First-principles data

Calculations on S_Se–V_Se complex with both defects in the same Se plane of free-standing monolayer 2H-WSe2 with HSE06 hybrid DFT yield a preferred charge state when the Fermi level lies at the middle of the band gap of 0.00 e, a most positive stable charge state of 0.00 e and a lowest stable charge state of -1 e.